{"compound": "SiO₂(101) (α-cristobalite, 4.9 single silanols/nm²)", "system": "band of the torsion of OH bonded to Si (the 2nd highest in wavenumber of 3 such; one mode per cell) at the reacting site after the step Si-O-H* + HfCl4 → Si-O-HfCl3* + HCl (earlier: SiCl4 binds at O-H and loses Cl as HCl, then H2O replaces the grafted group's Cl with OH, releasing HCl (three times)), supercell cross-section 1.6 nm²", "method": "rev-vdW-DF2", "remark": "such values missed their lab check in r2SCAN+rVV10; the product may have lower forms; less sure, as it couples to atoms that were held", "harmonic wavenumber [cm-1]": 582}
{"compound": "β-Si3N4(10-10) with 4.5 NH2 and 4.5 NH per nm²", "system": "band of the rock of CH3 bonded to N (the highest in wavenumber of 3 such; 3 modes per cell) at the reacting site after the step N-H* + Hf(NMe2)4 → N-Hf(NMe2)3* + HNMe2, 1.3 nm² cell", "method": "DFT-PBEsol", "remark": "such values missed their lab check in r2SCAN+rVV10; the product may have lower forms", "harmonic wavenumber (intensity-weighted mean) [cm-1]": 1223}
{"compound": "H/Si(110) (H-capped everywhere but the reacting site)", "system": "band of the rock of AsH2 bonded to Ge (mixed with the wag of AsH2 bonded to Ge; one mode per cell) at the reacting site after the step AsH3(g) → AsH2* + H* (at two bonded surface atoms (bare Ge and bare Ge)), supercell cross-section 1.3 nm²", "method": "r2SCAN+rVV10", "remark": "the product may have lower forms", "harmonic wavenumber [cm-1]": 621, "harmonic wavenumber with D in place of H [cm-1]": 444}